Calculated properties

Nb3VN4 (niobium vanadium nitride) in P63/mmc, (10-12)-oriented surface / r²SCAN / work function: 3.69 eV
Ba2MoN2 (barium molybdenum nitride) in P-1 / r2SCAN+rVV10 / volume: 23.6 Å³ per atom
HfMoC2 (hafnium molybdenum carbide) in R3m / r²SCAN / shear modulus: 201 GPa / Young's modulus: 490 GPa
RuCu3Si3 in P21/m / r²SCAN / formation energy: -0.19 eV per atom
Pa2OsAl3 in P63/mmc / r²SCAN / formation energy: -0.45 eV per atom
Sc6Os7Al8Si8 in Fm-3m, (331) surface / r²SCAN / surface energy: 1.81 J/m²
WNi3P4 (tungsten nickel phosphide) in P63/mmc / r2SCAN+rVV10 / magnetic moment: 0.00 μB per atom
Fe3Ge (iron germanide) in I4/mmm, (2 1 3)-oriented surface / r2SCAN+rVV10 / work function: 4.37 eV
MnIr3 in I4/mmm / r²SCAN / magnetic moment: 0.00 μB per atom
Ta-V-Fe-Al compound Ta2VFe4Al in P4/mmm / r²SCAN / magnetic moment: 0.00 μB per atom
sodium tetratungstate in P-1 / r²SCAN / energy above competing phases: 65 meV/atom
ZnGe2P2 in C2 / r2SCAN+rVV10 / magnetic moment: 0.00 μB per atom
Zr-Zn-Bi compound ZrZnBi2 in P6mm / r2SCAN+rVV10 / density: 9.00 g/cm³ / energy above competing phases: 336 meV/atom / cohesive energy: 3.16 eV/atom / states at Fermi level: 0.59 per eV per atom
BiSbF in P-1 / r2SCAN+rVV10 / calculated band gap: 0.00 eV
LaHfNbO5 (lanthanum hafnium niobium oxide) in Pca21 / r2SCAN+rVV10 / calculated band gap: 1.70 eV
La-Ga-Al compound LaGaAl in P63/mmc, (11-24)-oriented surface / r²SCAN / surface energy: 1.17 J/m²
CuGe3 in P-3m1 / r²SCAN / density: 5.85 g/cm³ / energy above competing phases: 27 meV/atom / cohesive energy: 3.86 eV/atom / states at Fermi level: 0.11 per eV per atom
molybdenum mononitride in P3m1, (20-21)-oriented surface / r²SCAN / surface energy: 2.25 J/m²
pseudowollastonite-type barium metagermanate in C2/c / r²SCAN / shear modulus: 30 GPa / Young's modulus: 78 GPa
Ni2CoMoO6 (nickel cobalt molybdenum oxide) in R3 / r2SCAN+U / largest atomic moment: 2.55 μB / magnetisation: 0.34 T / lead of parallel spins over the best other order: -8 meV per magnetic atom
MnCu4C2S2 in P-1 / r2SCAN+rVV10 (remark: the magnetic order is undecided) / magnetic moment: 0.00 μB per atom
Sm4AsS3 in C2/m, (101) surface / r²SCAN / surface energy: 0.70 J/m²
Ga2SiN3 in Pnnm / r²SCAN / calculated band gap: 2.98 eV
Ag2Bi2O3 (silver bismuth oxide) in P1 / r2SCAN+rVV10 / formation energy: -0.89 eV per atom
CaAuAs in P63/mmc / r²SCAN / formation energy: -0.99 eV per atom
cobalt mononitride in F-43m / r²SCAN / largest atomic moment: 1.12 μB / magnetisation: 0.00 T / size of the spin polarisation at Fermi level: 0.00 % / lead of parallel spins over the best other order: -37 meV per magnetic atom
HgGeMoBr6 in P-1 / r2SCAN+rVV10 / density: 5.26 g/cm³ / energy above competing phases: 37 meV/atom / cohesive energy: 2.80 eV/atom
GeSi2Te5 in P21/c / r2SCAN+rVV10 / calculated band gap: 0.78 eV
calcite-type aluminium orthoborate in R-3c, (10-14)-oriented surface / r²SCAN / ionization energy: 7.83 eV
Al2Ti3O5 (aluminum titanium oxide) in C2/m / r2SCAN+U / largest atomic moment: 0.78 μB / magnetisation: 0.00 T / size of the spin polarisation at Fermi level: 0.00 % / lead of parallel spins over the best other order: -19 meV per magnetic atom
Y4MnN5 (yttrium manganese nitride) in P3m1 / r²SCAN / magnetic moment: 0.09 μB per atom
NiCo3S4 (nickel cobalt sulfide) in P-42m / r2SCAN+rVV10 (remark: the magnetic order is undecided) / largest atomic moment: 1.55 μB / magnetisation: 0.00 T / size of the spin polarisation at Fermi level: 0.00 %